DFT results

With HSE06 on r2SCAN geometries, we obtain for a Zn atom (bonded to 4 O; 3.81 Å from the defect) at an O vacancy (charge +2; the missing O was bonded to 2 Ga and 1 Zn; nearest metals Zn at 2.6 Å, Ga at 3.0 Å, Zn at 3.1 Å, Ga at 3.1 Å and In at 3.1 Å) in a-InGaZnO (In:Ga:Zn = 1:1:4) (remark: such values missed their lab check; a learned potential made the glass; includes a lasting rearrangement of the glass) a C_Q(⁶⁷Zn) of 18.8 MHz.